Calculated properties

Calculations on intragranular diffusion of Mo in bulk Ir with PBEsol (remark: the same calculation in r2SCAN missed its lab check) yield an energy of substitutional Mo relative to the lowest-energy Mo configuration there of 0.00 eV and a relative stability of the Mo_Ir–V_Ir pair (energy above the most stable Mo state there) of 1.84 eV.